[r2SCAN] Ca3Zn4Ga4 (space group Immm): interband ε2 (3 eV) = 11, interband ε2 (5 eV) = 5.9
[r2SCAN] Ti5Ru6Ga (space group Immm): interband ε2 (0.5 eV) = 29, interband ε2 (0.75 eV) = 18, interband ε2 (1 eV) = 7.8, interband ε2 (1.25 eV) = 11, interband ε2 (1.5 eV) = 28, interband ε2 (2 eV) = 32
[r2SCAN+rVV10] La4BiAs2Se (space group P2/m): interband ε2 (0.5 eV) = 1.7, interband ε2 (0.75 eV) = 0.74, interband ε2 (1 eV) = 0.89, interband ε2 (1.25 eV) = 1.8, interband ε2 (1.5 eV) = 3.7, interband ε2 (2 eV) = 6.6
[r2SCAN] rhombohedral Sc4Cu3Ga (space group R-3m, #166): interband ε2 (0.5 eV) = 33, interband ε2 (0.75 eV) = 13, interband ε2 (1 eV) = 8.7, interband ε2 (1.25 eV) = 9.8, interband ε2 (1.5 eV) = 9.7, interband ε2 (2 eV) = 11